First-principles data

Crystal; Symmetry; Case; Theory; Remark; Result
RuNb3CN3; Pm; -; AM05; -; electronic DOS in a window of about ±0.2 eV centered on the Fermi energy 0.406 states/eV per atom
Ga3SbN3As; P3m1; -; DFT (PBEsol); -; electronic DOS in a window of about ±0.2 eV centered on the Fermi energy 0.118 states/eV per atom
HgAt; F-43m; -; DFT (PBEsol); -; "electronic DOS in a window of about ±0.2 eV centered on the Fermi energy 0.667 states/eV per atom; mean Fermi speed 4.541 10⁵ m/s"
Ti2InC; R3m; -; HSE12; -; "electronic DOS in a window of about ±0.2 eV centered on the Fermi energy 0.195 states/eV per atom; mean Fermi speed 6.623 10⁵ m/s"
RuCo2VTa2; C2/m; -; WC; -; electronic DOS in a window of about ±0.2 eV centered on the Fermi energy 1.052 states/eV per atom
Ge6SiC; R3m; uniaxial strain ε = -0.5% along [0001]; hybrid DFT (HSE06); -; "electronic DOS in a window of about ±0.2 eV centered on the Fermi energy 0.055 states/eV per atom; elastic strain energy 0.302 meV atom⁻¹; uniaxial stress (+ tensile, − compressive) -0.981 GPa"
CdI2-type titanium(IV) telluride; -; uniaxial strain ε = +0.5% along [1-100]; SCAN+rVV10; -; "electronic DOS in a window of about ±0.2 eV centered on the Fermi energy 0.433 states/eV per atom; mean Fermi speed 4.058 10⁵ m/s; elastic strain energy 0.039 meV atom⁻¹; uniaxial stress (+ tensile, − compressive) 0.244 GPa"
YTaSbO; P4/nmm; -; PBEsol+U; -; electronic DOS in a window of about ±0.2 eV centered on the Fermi energy 0.553 states/eV per atom
GeMoTe3; R-3; -; r2SCAN+rVV10; -; "electronic DOS in a window of about ±0.2 eV centered on the Fermi energy 0.160 states/eV per atom; electron spin polarization in an energy window around E_F -4.56 %; maximum site-projected spin moment 2.527 Bohr magnetons"
PbCdCu2STe3; Cm; in the Cu2CdGeSTe3 lattice; BEEF-vdW; -; electronic DOS in a window of about ±0.2 eV centered on the Fermi energy 0.200 states/eV per atom
MoScB2; Amm2; -; hybrid DFT (HSE06); -; "electronic DOS in a window of about ±0.2 eV centered on the Fermi energy 0.299 states/eV per atom; mean Fermi speed 5.478 10⁵ m/s"
Ti3ZrC2; Pm; -; HSEsol; -; electronic DOS in a window of about ±0.2 eV centered on the Fermi energy 0.451 states/eV per atom
AuFr2Cl5; P4/mmm; in the Fr2CuCl5 lattice; v2-sregTM; -; electronic DOS in a window of about ±0.2 eV centered on the Fermi energy 0.460 states/eV per atom
Bi2Cd2Ra; P-3m1; -; DFT (PBEsol); -; "electronic DOS in a window of about ±0.2 eV centered on the Fermi energy 0.079 states/eV per atom; polycrystalline shear modulus in the Voigt-Reuss-Hill approximation 5.84 GPa; E_VRH 16.60 GPa; C11 60.48 GPa; C12 24.32 GPa; C13 23.09 GPa"
Sc2SbTe; R3m; -; mBEEF; -; "electronic DOS in a window of about ±0.2 eV centered on the Fermi energy 0.666 states/eV per atom; mean Fermi speed 2.970 10⁵ m/s"
Mo4NbSi; Amm2; -; WC; -; electronic DOS in a window of about ±0.2 eV centered on the Fermi energy 0.830 states/eV per atom
BaCdIn3; I-4m2; -2% uniaxial strain along [100]; DFT (r2SCAN); -; "electronic DOS in a window of about ±0.2 eV centered on the Fermi energy 0.287 states/eV per atom; elastic strain energy 2.012 meV atom⁻¹; uniaxial stress (+ tensile, − compressive) -1.241 GPa"
Mg2AuAg; P4/mmm; -; DFT-LDA; -; "electronic DOS in a window of about ±0.2 eV centered on the Fermi energy 0.284 states/eV per atom; mean Fermi speed 11.78 10⁵ m/s; Drude plasma energy ħω_p averaged over directions 8.199 eV; intraband plasma energy for polarisation parallel to the c axis 8.181 eV; (ρλ)_avg over directions 9.470 10⁻¹⁶ Ω m²; product of resistivity and electron mean free path in the ab plane 9.552 10⁻¹⁶ Ω m²"
RhGe2; Fm-3m; -; OFR2; -; "electronic DOS in a window of about ±0.2 eV centered on the Fermi energy 0.399 states/eV per atom; mean Fermi speed 7.361 10⁵ m/s"
W3Ti5; Cmmm; -; DFT (PBEsol); -; "electronic DOS in a window of about ±0.2 eV centered on the Fermi energy 1.516 states/eV per atom; polycrystalline shear modulus in the Voigt-Reuss-Hill approximation 43.49 GPa; E_VRH 120.7 GPa; Poisson's ratio (Hill) 0.388; longitudinal wave velocity of the polycrystalline aggregate 4.769 km/s; v_t (polycrystal) 2.039 km/s"
TiW3C4; Cmmm; -; DFT (PBEsol); -; electronic DOS in a window of about ±0.2 eV centered on the Fermi energy 0.423 states/eV per atom
ZnSnTe2; R-3m; -; DFT (PBEsol); -; electronic DOS in a window of about ±0.2 eV centered on the Fermi energy 0.216 states/eV per atom
Ge5Sn; Imm2; -; rev-vdW-DF2; -; electronic DOS in a window of about ±0.2 eV centered on the Fermi energy 0.058 states/eV per atom
Mn5Si; R32; -; WC; -; "electronic DOS in a window of about ±0.2 eV centered on the Fermi energy 1.418 states/eV per atom; electron spin polarization in an energy window around E_F 18.30 %; maximum site-projected spin moment 0.462 Bohr magnetons"
Zr2VB4; Immm; -; optB88-vdW; -; electronic DOS in a window of about ±0.2 eV centered on the Fermi energy 0.439 states/eV per atom
BiBaAs; P2_1/m; -; DFT (PBEsol); doubtful; electronic DOS in a window of about ±0.2 eV centered on the Fermi energy 0.363 states/eV per atom
AuLa2CaSr; P4/mmm; -; r2SCAN+SOC; -; electronic DOS in a window of about ±0.2 eV centered on the Fermi energy 1.409 states/eV per atom
PtSeTe; C2/m; -; BEEF-vdW; -; electronic DOS in a window of about ±0.2 eV centered on the Fermi energy 0.341 states/eV per atom
Sn9Si; R3m; biaxially strained by +3% in the (0001) plane; MGGAC; -; electronic DOS in a window of about ±0.2 eV centered on the Fermi energy 0.051 states/eV per atom
AlMo; Cm; -; DFT (PBEsol); -; "electronic DOS in a window of about ±0.2 eV centered on the Fermi energy 0.706 states/eV per atom; Drude plasma energy ħω_p averaged over directions 2.869 eV; (ρλ)_avg over directions 15.44 10⁻¹⁶ Ω m²"
Mo2YB6; P6/mmm; -; optB88-vdW; -; electronic DOS in a window of about ±0.2 eV centered on the Fermi energy 0.473 states/eV per atom
CSi3; P3m1; -; TASK; -; "electronic DOS in a window of about ±0.2 eV centered on the Fermi energy 0.153 states/eV per atom; mean Fermi speed 4.840 10⁵ m/s"